At the mBEEF level, Y<sub>4</sub>IrIn (F-43m) shows a DOS within ~0.4 eV of E<sub>F</sub> of 0.802 states/eV per atom. At the v2-sregTM level, Sr2Pd5AuGa2 (P4mm) shows a R at 589 nm of 60.89 %, an index of refraction n for 589 nm light of 2.011, an imaginary refractive index (589 nm) of 3.391, an index of refraction n for 193 nm light of 1.157 and an imaginary refractive index (193 nm) of 1.115. At the DFT (r2SCAN) level, Cu substituting for Ag in Ag2HgSnSe2Te2 (C2) (1 in 8) shows a substitutional energy of -0.05 eV. According to SCAN, the (11-20) surface of InGaAlAs<sub>3</sub> (P3m1) (film 8.2 angstroms in thickness) has an electron affinity χ of 3.93 eV. According to DFT (r2SCAN), a neutral Te-site vacancy (site 2 of 5) in Mg<sub>2</sub>Cd<sub>4</sub>SeTe<sub>5</sub> (Pmm2) (supercell of 24 atoms) has a calculated largest gap near E<sub>F</sub> of 1.472 eV and a calculated electronic gap between occupied and empty levels of 1.472 eV. According to r2SCAN+rVV10, a neutral interstitial Li atom in TaW<sub>2</sub>MoSe<sub>8</sub> (P-6m2) (supercell of 36 atoms) has a DOS within ~0.4 eV of E<sub>F</sub> of 0.354 states/eV per atom. According to DFT (PBEsol), Zn substituting for Al (next to 3 Ag and 9 Al) in AgCuAl2 (P3m1) (1 in 18) has a substitutional energy of 0.06 eV. According to HSE12s, the (010) surface of triiron boride (Pnma) (film 13.0 angstroms in thickness) has a total magnetic moment per atom of 2.14 Bohr magnetons per atom. At the DFT (r2SCAN) level, Ti6CuZn (P4/mmm) shows a unit-cell parameter a of 3.976 Å and a c-axis lattice parameter of 7.973 Å. According to PBEsol+D3(BJ), Zn<sub>2</sub>Si<sub>2</sub>PSb<sub>2</sub>As (C2) has an electron effective mass of 0.11 m₀. At the r2SCAN+D3(BJ) level, O substituting for N (site 2 of 5) in Ga2Al4N5As (Cm) (1 in 10) shows a substitutional energy of -2.22 eV. According to DFT (PBEsol), a neutral Au vacancy (site 3 of 5) in Au12Ag3Ga (P4/mmm) (32-atom cell, from the pure elements) has a defect formation enthalpy ΔH<sub>f</sub> of 0.82 eV. According to hybrid DFT (HSE06), a substitutional Re impurity at the Mg site in wurtzite-derived Mg<sub>2</sub>PN<sub>3</sub> (substituted fraction x = 1/16) (remark: doubtful: two programs disagree under PBEsol) has a largest single-site spin moment (m<sub>max</sub>) of 1.550 μB. At the DFT (r2SCAN) level, neutral antisite Ni on the Sc sublattice (10-fold site) in Sc<sub>2</sub>Ni<sub>2</sub>BiSb (R3m) (24-atom supercell, elemental reference states) shows a defect formation enthalpy ΔH<sub>f</sub> of 3.79 eV. At the DFT (PBEsol) level, a neutral W-site vacancy (site 1 of 2) in TiTa<sub>3</sub>W<sub>2</sub>N<sub>6</sub> (P3m1) (supercell of 48 atoms) shows a DOS within ~0.4 eV of E<sub>F</sub> of 0.305 states/eV per atom, a spin polarization near E<sub>F</sub> of -2.15 %, a net spin magnetization integrated over the cell of 0.445 μB and a largest single-site spin moment (m<sub>max</sub>) of 0.060 μB. According to DFT (r2SCAN), Mg<sub>3</sub>Pr (Fm-3m) (remark: doubtful) has a DOS within ~0.2 eV of E<sub>F</sub> of 2.241 states/eV per atom, an avg. Fermi velocity v<sub>F</sub> of 1.267 10⁵ m/s and a spin polarization near E<sub>F</sub> of 84.98 %.